First-principles data

formula & case & functional & remark & relative energy of substitutional Bi, referenced to the most stable Bi state there [eV] & relative energy of the substitutional Bi–vacancy pair on Cu sites, referenced to the most stable Bi state there [eV] \\
\hline
Bi hopping along the Cu/TiN coincidence interface (Cu(111) ∥ TiN(111), Ti-terminated) & 4:3 lattice match, 30° rotation, strains of -2.4% and -2.4% in TiN & RPBE & the same calculation in r2SCAN missed its lab check; an idealized interface & 0.00 & 0.16 \\